Within r2SCAN meta-GGA, Ti₂Re₃Al₂ [I4/mmm] is found to have a V/N of 15 Å3/atom.

Lu₄Hf₃O₁₂ [P1̄] was studied in PBE0, where its V/N equals 13 Å3/atom.

YSi₃O [P3̄m1] was studied in r²SCAN+rVV10, where its V/N equals 18 Å3/atom.

Within r2SCAN meta-GGA, BaCu₂Zn₉ [I4₁/amd] is found to have a V/N of 16 Å3/atom.

Within r²SCAN+U, Sr2CoTeO6 [P21/c] is found to have a V/N of 13 Å3/atom.

Zr₂Nb₄In [I4/mmm] was studied in r²SCAN+rVV10, where its V/N equals 20 Å3/atom.

LaPSe3 [P21/m] was studied in r²SCANh, where its V/N equals 25 Å3/atom.

Lu3Se2S2 [Cmmm] was studied in r²SCAN+rVV10, where its V/N equals 23 Å3/atom.

Within DFT (PBEsol), Ra4Hg2SnBi [P4/mmm] is found to have a V/N of 39 Å3/atom.

AlSBr [P2₁3] was studied in r2SCAN meta-GGA, where its V/N equals 28 Å3/atom.

Within r2SCAN meta-GGA, Cu5AgBe4 [P4/m] is found to have a V/N of 11 Å3/atom.

GaAl₂As₃ [I4̄m2] was studied in r²SCAN+rVV10, where its V/N equals 23 Å3/atom.